- V₂GaC MAX phase: LAK (remark: not checked against measurements) G/A (ballistic) across (0001) 0.419 ×10¹⁵ S/m², G/A (ballistic) across (10-10) 0.708 ×10¹⁵ S/m², G/A (ballistic) across (11-20) 0.702 ×10¹⁵ S/m², G/A (ballistic) across (10-11) 0.703 ×10¹⁵ S/m², ⟨G/A⟩ in the ballistic limit, averaged over all plane normals 0.631 ×10¹⁵ S/m²
- HF₂⁻ attack on a Si(OH)₃-OSi(OH)₃ cluster representing SiO₂ with Si–O bond rupture in aqueous medium, associative pathway, 3 additional explicit waters, etchant concentration 1 mol/L: r2SCAN-D4/SMD//B3LYP-D4 (remark: this method missed its lab check) ΔG of the reactant complex vs. separated reactants (25 °C) -19.2 kJ/mol, ΔG‡(TS1) vs. separated reactants (Si–F formation + H transfer, 25 °C) 26.3 kJ/mol, Gibbs free energy of the first intermediate (adduct) relative to the separated reactants at 25 °C 9.1 kJ/mol, Gibbs free energy of the second transition state (H transfer) relative to the separated reactants at 25 °C 15.5 kJ/mol, second-intermediate free energy referenced to the free reactants (adduct, 25 °C) 16.4 kJ/mol, G(TS3, Si-O breaking) − ΣG(isolated reactants) at 25 °C 24.9 kJ/mol
- InMe3/Co(0001) adsorption system with no coadsorbates, coverage 1.19 per nm², reacted: split into InCH3 (on Co) and 2 × CH3 (on Co), 2 In-C bonds opened: vdW-DF2 shortest bond length between an In atom of the adsorbate and an Co atom of the surface 2.60 angstrom
- isolated neutral Cl–Ca diatomic system, zero of energy at infinitely separated atoms, lowest electronic state obtained: scalar-relativistic ωB97M-V (remark: not checked against measurements) interaction potential at an internuclear distance of 1.6 Å 6.724 eV, interaction potential at an internuclear distance of 1.8 Å 0.471 eV, interaction potential at an internuclear distance of 2 Å -2.571 eV
- Ta2N (P-31m): DFT-r2SCAN cell length a 5.297 angstrom, unit-cell edge length c 4.936 angstrom; vs expt.: a = 5.255, c = 4.919 Å (trigonal)
- insertion reaction NbCl₅ + SiH₂ → Nb(SiH₂Cl)Cl₄ in the gas phase: PW6B95-D3(BJ)//ωB97X-D3(BJ) (remark: the same calculation in ωB97M-V missed its lab check on transition metals' reaction enthalpies) enthalpy of reaction at 298 K -234.7 kJ/mol
- an isolated pair of neutral S and Lu atoms, lowest electronic state found, relative to the separate atoms: scalar-relativistic LDA (remark: not checked against measurements) interaction potential at an internuclear distance of 1.2 Å 46.80 eV, interaction potential at an internuclear distance of 1.3 Å 29.23 eV, interaction potential at an internuclear distance of 1.4 Å 17.65 eV, interaction potential at an internuclear distance of 1.5 Å 9.555 eV, interaction potential at an internuclear distance of 1.6 Å 3.820 eV, interaction potential at an internuclear distance of 1.8 Å -2.811 eV
- interstitial O near the interface of amorphous HfO2 on amorphous In3GaZn2O8, 0.9 Å into the amorphous HfO2 from interface 1, bonded to 2 Hf + 1 O at charge +1, bonded to 1 Hf + 1 In + 1 Zn at charge -2: TASK (remark: one site in one model; the same calculation in HSE06 missed its lab check) effective correlation energy U for defect charge q = 0 0.44 eV, effective correlation energy U for defect charge q = -1 -0.33 eV
- clean AlN(10-10) surface, surface Al atom (bonded to 3 N, and to Br of the adsorbate; 0.1 Å above the adsorbate-free surface's top heavy atom) beside reacted HBr (split into Br (on Al) and H (on N)), areal coverage of 1.08 per square nanometer: r2SCAN on r2SCAN+rVV10 geometries (remark: other products may be lower) Bader atomic charge q(Al) in the electronic ground state 2.39 e, Al Bader charge (core-hole state, incl. hole charge) 2.58 e
- gas-phase dissociative ionization e⁻ + Nb(NtBu)F2 → Nb(NtBu)F + F⁺ + 2 e⁻: r2SCAN-D4//ωB97X-D3(BJ) (remark: not checked against measurements) thermodynamic energy threshold E_thr at 0 K 23.97 eV
- dissociation of adsorbed NH₃ into adsorbed NH₂ and H on CH₂CHCH₂-precovered Rh(111) (3.0 CH₂CHCH₂ per nm²), surface cell area 1.01 nm²: harmonic transition-state theory on optB88-vdW//rev-vdW-DF2 (remark: the same calculation in rev-vdW-DF2 missed its lab check on clean surfaces' barriers) lg(k_fwd/s⁻¹) at 200 °C 2.9, lg(k_fwd/s⁻¹) at 300 °C 4.8, lg(k_fwd/s⁻¹) at 400 °C 6.2, lg(k_rev/s⁻¹) at 300 °C, site-normalised, unit coverages 4.3, base-10 logarithm of the reaction probability per incident gas molecule at 300 °C, if not blocked by the layer -5.5
- RuAl film grown by thermal ALD from sequential RuF₅ and Al(C₂H₅)₃ exposures, in that order, on Al-terminated RuAl(100), doses: 10 Pa for 2 s then 100 Pa for 10 s, with 5 s purges: a mean-field microkinetic model on RPBE//rev-vdW-DF2 (worse than guessing on published processes) (remark: this model missed its lab check; saturation is unsure, as dense layers rebuild the surface; no growth of RuAl, with solid AlF3 favoured; that may be false, as this functional puts deposition too far uphill) net number of Al atoms deposited per unit area per cycle at 100 °C 0.00 atoms/nm², net number of Ru atoms deposited per unit area per cycle at 100 °C 0.00 atoms/nm², net number of Al atoms deposited per unit area per cycle at 200 °C 0.00 atoms/nm², net number of Ru atoms deposited per unit area per cycle at 200 °C 0.00 atoms/nm²
- aqueous conversion of [FeCl2(OH)(H2O)]⁻ (distorted tetrahedral, quintet) to [FeCl2(OH)(H2O)2]⁻ (trigonal bipyramidal, quintet), water in the balanced reaction taken as liquid: LC-ωPBE-D3(BJ)/SMD//B3LYP-D4 with no outer waters (remark: not checked against measurements) standard Gibbs energy change at 25 °C 7.7 kJ/mol
- RhCl(CO)₂ adsorbed on Si-terminated MnP-type RhSi(011) (axes b < a < c): rev-vdW-DF2 (remark: this method missed its lab check on binding energies) free energy of adsorption with harmonic vibrational contributions at 200 °C and 10 Pa -2.09 eV, free energy of adsorption with harmonic vibrational contributions at 300 °C and 10 Pa -1.80 eV, free energy of adsorption with harmonic vibrational contributions at 400 °C and 10 Pa -1.52 eV
- a Si dangling bond (backed by three Si) near the interface of HfO2/SiO2 on Si(001), 0.6 Å into the Si from interface 4, the lower (001) face of Si against SiO2, total charge 0, reaction: Si• + HF → Si-F + H: RPBE + transition-state theory with a kT/h prefactor (remark: one path at one site in one model; the released atom ends up bonded, not free; not checked against measurements) base-10 logarithm of the reverse rate constant (s⁻¹) including zero-point energy at 125 °C -0.3, base-10 logarithm of the reverse rate constant (s⁻¹) including zero-point energy at 400 °C 5.4
- amorphous In-Ga-Zn oxide (In:Ga:Zn = 2:2:1), O atom (bonded to 1 In, 2 Ga and 1 Zn at 1.92 to 2.48 Å), defect-free, quenched sample 7: LAK on r2SCAN geometries (remark: such values missed their lab check; a learned potential made the glass) ¹⁷O C_Q -2.27 MHz
- zircon-type hafnium(IV) silicate, antisite silicon on the hafnium sublattice (Si(Hf)), charge +1, spin 1/2, about C1 symmetry, nucleus: Si with 5 O at 1.74 to 1.87 Å and 1 Si at 2.54 Å, part of the defect, 3.05 Å from the atom with the most spin: DD-PBE0 on HSE06 geometries (remark: a lower, rearranged state exists) net unpaired spin inside the atomic Voronoi polyhedron -0.002 electrons
- pristine Ru(0001), reaction Hf(NEtMe)4 → Hf(NEtMe)3* + NEtMe* (Hf(NEtMe)4 = tetrakis(ethylmethylamido)hafnium) at a full inhibitor layer of butanethiol (bound by BuSH → C4H9S* + ½ H2; 5.7 per nm²), less one molecule per cell,, 1.57 nm² slab cell, gas phase at 10 Pa: transition-state theory on rev-vdW-DF2//r2SCAN+rVV10 (remark: not checked against measurements; from a constrained structure, not a true saddle; the final products' energy is unknown; with estimated vibrations) log10 of the net rate per site in s⁻¹ at 150 °C, ignoring competing reactions -65.4, log10 of the net rate per site in s⁻¹ at 250 °C, ignoring competing reactions -54.2, log10 of the net rate per site in s⁻¹ at 350 °C, ignoring competing reactions -46.6
- polar orthorhombic (Pca21) Hf₀.₅Zr₀.₅O₂ with Sc on 12.5% of the cation sites and compensating vacancies on 3.12% of the O sites, ε_biax = +2%, (111) film, one Hf₁₄Zr₁₄Sc₄O₆₂ SQS, monodomain, axes: 1 long, 3 along P (P = 0 in fluorite): DFT-PBEsol (remark: not checked against measurements; the polar phase is strongly distorted) piezoelectric tensor element e31 -0.71 C/m2, piezoelectric tensor element e32 -2.01 C/m2, piezoelectric tensor element e15 -0.12 C/m2, piezoelectric tensor element e24 0.61 C/m2
- LaRh3Si2 (Imma), r2SCAN structure, axes c < a < b: r2SCAN + Boltzmann transport with a constant mean free path (remark: this method missed its lab check; so anisotropic that a polycrystal's value can lie far from the mean) ordinary low-field Hall coefficient RH for B ∥ a at 295 K (negative for electrons) 7.70 ×10⁻¹⁰ m³/C, ordinary RH (B ∥ b, B → 0, 295 K) 28.1 ×10⁻¹⁰ m³/C, ordinary part of the weak-field Hall coefficient at 295 K for H//c (RH < 0 if electron-like) 27.0 ×10⁻¹⁰ m³/C, ordinary Hall coefficient R0 in the weak-field limit at 295 K, averaged over directions (negative for electron-like carriers) 20.9 ×10⁻¹⁰ m³/C
- free-standing (100) film of 4 cation layers cut from body-centred tetragonal (P42/mnm) GaN, Miller indices referred to a 5.5 × 5.5 × 3.2 Å cell, clean surface: r2SCAN+rVV10 (remark: the same calculation in HSE06 missed its lab check; the k-mesh can miss a band edge) ionisation energy I from bulk Ev (mean of top and bottom faces) 5.92 eV
- OH-terminated Cu₂O(100) (5.6 bridging groups per nm², a model for native Cu oxide) relative to OH-terminated amorphous SiO₂ (4.1 groups per nm²), initial uptake of tricarbonyl(trimethylenemethane)ruthenium after the inhibitor butylphosphonic acid (100 Pa; a full layer wherever it stays), partial pressure of the precursor: 10 Pa: transition-state theory on optB88-vdW//r2SCAN+rVV10 (no better than guessing on published processes) (remark: r2SCAN+rVV10 missed its lab check on sticking probabilities; first steps on ideal surfaces, not a film's selectivity; one patch of a glass that a learned potential made; the reference surface relaxed to a lower form; the slab has a lower form; this approach missed its lab check on selectivity; uptake on SiO2 may be too high; uptake on oxidised Cu may be too low) log₁₀ of the uptake-rate ratio of oxidized Cu to SiO₂ at 150 °C -65.4, log₁₀ of the uptake-rate ratio of oxidized Cu to SiO₂ at 250 °C -52.7, log₁₀ of the uptake-rate ratio of oxidized Cu to SiO₂ at 350 °C -44.1
- 4H-carborundum, palladium-on-silicon substitution (Pd(Si)), hexagonal Si position in the 4H lattice, charge q = -1, 3 unpaired e⁻, free-carrier scattering omitted, directional avg.: r2SCAN + T-matrix and Boltzmann transport (remark: this method missed its lab check on dopants that give free carriers; the defect's scattering is probably a little low; leaves out scattering by the defect's spin or reorientation) lattice thermal conductivity at 300 K for a defect concentration of 1 × 10¹⁷ cm⁻³ 423 W/mK, κL at 300 K with 1 × 10¹⁸ defects/cm³ 393 W/mK, phonon thermal conductivity at 300 K and a defect density of 1 × 10¹⁹ cm⁻³ 312 W/mK, κ_latt(300 K) at a defect concentration of 1×10²⁰ cm⁻³ 162 W/mK
- gas-phase reaction HfI4 + HOSiH2OSiH2OH → Hf(OSiH2OSiH2OH)I3 + HI, second reactant: a molecular model of a pair of neighbouring silanols; surface modeled: silica: transition-state theory with Eckart tunneling on PBE0-D3(BJ)//ωB97X-D3(BJ) (remark: not checked against measurements; a proton relay through the neighboring OH wasn't searched, and can be far lower; another of the model's groups binds in the highest saddle, which may lie too low; overstated, as the saddle lies below the reactants) log10 of the high-pressure-limit rate constant (cm³ molecule⁻¹ s⁻¹) at 100 °C -9.8, log10 of the high-pressure-limit rate constant (cm³ molecule⁻¹ s⁻¹) at 200 °C -10.7, log10 of the high-pressure-limit rate constant (cm³ molecule⁻¹ s⁻¹) at 300 °C -11.6, log10 of the high-pressure-limit rate constant (cm³ molecule⁻¹ s⁻¹) at 400 °C -12.2